Calculated properties

With r2SCANh, we obtain for scheelite-type CsTcO4 (I41/a) a volume per atom of 21.2 Å^3/atom.